Simulation summary

[rev-vdW-DF2] bare (001) surface of the monoclinic polymorph of WO₃, ordered monolayer of the thiol C6H6S (R-SH → RS* + H*, R = phenyl, H* on a surface anion), 1.84 molecules per nm², 1 per cell (remark: protons moved, so the layer isn't quite the equation's product): ⟨N_bonds⟩ (molecule–surface) = 1 per molecule, S(molecule)–W(surface) bond length = 2.87 angstrom
[rev-vdW-DF2] bare (1̄11) surface of the monoclinic polymorph of HfO₂, ordered monolayer of the phosphonic acid C12H11O3P (R-PO(OH)2 → RPO3H* + H*, R = biphenyl-4-yl, H* on a surface anion), 4.58 molecules per nm², 2 per cell (remark: a proton has passed between the heads, so the equation gives their average form): ⟨N_bonds⟩ (molecule–surface) = 1.5 per molecule, average O–Hf bond length (molecule–surface) = 2.20 angstrom
[rev-vdW-DF2] clean gold (111) surface, ordered monolayer of the thiol C7H8S (R-SH → RS* + ½ H2, R = benzyl), 4.58 molecules per nm², 2 per cell (remark: without the metal adatoms that real thiolates bind; without the herringbone reconstruction): ⟨N_bonds⟩ (molecule–surface) = 2 per molecule, average S–Au bond length (molecule–surface) = 2.49 angstrom
[rev-vdW-DF2] bare Cu(111), ordered monolayer of the phosphonic acid C12H11O3P (R-PO(OH)2 → RPO3H* + ½ H2, R = biphenyl-4-yl), 5.21 molecules per nm², 2 per cell: ⟨N_bonds⟩ (molecule–surface) = 2 per molecule, average O–Cu bond length (molecule–surface) = 2.01 angstrom
[rev-vdW-DF2] α-cristobalite SiO2(101) with 4.9 single silanols per nm², ordered monolayer of the silanetriol C2H8O3Si (O-H* + R-Si(OH)3 → O-Si(OH)2R* + H2O, R = ethyl), 4.9 molecules per nm², 2 per cell (remark: the silanes aren't cross-linked): ⟨N_bonds⟩ (molecule–surface) = 1 per molecule, average Si–O bond length (molecule–surface) = 1.69 angstrom
[rev-vdW-DF2] H-passivated Si(111) surface with one H per top-layer Si, ordered monolayer of the alkene C14H12 (Si-H* + R-CH=CH2 → Si-CH2CH2R*, R = biphenyl-4-yl), 5.21 molecules per nm², 2 per cell: ⟨N_bonds⟩ (molecule–surface) = 1 per molecule, average C–Si bond length (molecule–surface) = 1.92 angstrom
[rev-vdW-DF2] (100)-oriented germanium (2x1 reconstruction, each dimer atom passivated by one hydrogen atom), ordered monolayer of the alkene C4H8 (Ge-H* + R-CH=CH2 → Ge-CH2CH2R*, R = ethyl), 3.13 molecules per nm², 1 per cell: ⟨N_bonds⟩ (molecule–surface) = 1 per molecule, C(molecule)–Ge(surface) bond length = 2.00 angstrom
[rev-vdW-DF2] TiO₂(101) (anatase, clean surface), ordered monolayer of the carboxylic acid C3H6O2 (R-COOH → RCOO* + H*, R = ethyl, H* on a surface anion), 2.58 molecules per nm², 1 per cell: ⟨N_bonds⟩ (molecule–surface) = 2 per molecule, average O–Ti bond length (molecule–surface) = 2.07 angstrom
[rev-vdW-DF2] clean nickel (111) surface, ordered monolayer of the thiol C2H6S (R-SH → RS* + ½ H2, R = ethyl), 5.5 molecules per nm², 2 per cell: ⟨N_bonds⟩ (molecule–surface) = 2.5 per molecule, average S–Ni bond length (molecule–surface) = 2.22 angstrom
[rev-vdW-DF2] clean tungsten (110) surface, ordered monolayer of the carboxylic acid C7H6O2 (R-COOH → RCOO* + ½ H2, R = phenyl), 4.04 molecules per nm², 2 per cell: ⟨N_bonds⟩ (molecule–surface) = 2 per molecule, average O–W bond length (molecule–surface) = 2.08 angstrom
[rev-vdW-DF2] bare Mo(110), ordered monolayer of the alkyne C8H6 (R-C≡CH → RCC* + ½ H2, R = phenyl), 4.09 molecules per nm², 2 per cell: ⟨N_bonds⟩ (molecule–surface) = 6 per molecule, average C–Mo bond length (molecule–surface) = 2.22 angstrom
[rev-vdW-DF2] clean (0001) facet of α-phase Al₂O₃, ordered monolayer of the phosphonic acid C6H7O3P (R-PO(OH)2 → RPO3H* + H*, R = phenyl, H* on a surface anion), 2.56 molecules per nm², 1 per cell (remark: protons moved, so the layer isn't quite the equation's product; includes a rearrangement of the surface): ⟨N_bonds⟩ (molecule–surface) = 3 per molecule, average O–Al bond length (molecule–surface) = 1.82 angstrom
[rev-vdW-DF2] clean silver (111) surface, ordered monolayer of the thiol C12H10S (R-SH → RS* + ½ H2, R = biphenyl-4-yl), 4.63 molecules per nm², 2 per cell (remark: without the metal adatoms that real thiolates bind): ⟨N_bonds⟩ (molecule–surface) = 3 per molecule, average S–Ag bond length (molecule–surface) = 2.60 angstrom
[rev-vdW-DF2] β-Si₃N₄(0001) terminated with 6.0 OH nm⁻² and 6.0 NH nm⁻², ordered monolayer of the silanetriol C12H12O3Si (O-H* + R-Si(OH)3 → O-Si(OH)2R* + H2O, R = biphenyl-4-yl), 2 molecules per nm², 1 per cell (remark: the silanes aren't cross-linked): ⟨N_bonds⟩ (molecule–surface) = 1 per molecule, Si(molecule)–O(surface) bond length = 1.64 angstrom